Simulation summary

| crystal | symmetry | case | theory | result |
|---|---|---|---|---|
| MgScSbO5 | Cmc21 | - | r2SCAN+rVV10 | volume 12.6 Å³/atom |
| Ge1 O6 Tc2 | C2/m, No. 12 | - | HSE06 | volume 9.9 Å³/atom |
| Co1 Fe3 Nd2 Si4 | C222, No. 21 | (010) face | r2SCAN | work function 2.11 eV |
| Sb1 Te4 Ti1 | P21/m, No. 11 | - | r2SCAN+rVV10 | volume 30.1 Å³/atom |
| Fe4 Hf1 P2 | P42/mnm, No. 136 | (301) face | r2SCAN | work function 4.31 eV |
| YPSe3 | P21 | - | r2SCAN+rVV10 | density 4.54 g/cm³; energy above competing phases 66 meV/atom; cohesive energy 4.29 eV/atom |
| Ti3Os2O10 | P42/mnm | - | r2SCAN+U | density 7.12 g/cm³ |
| Bi1 C1 Ga1 O5 | Cmcm, No. 63 | - | r2SCAN+rVV10 | net moment 0.00 μB/atom |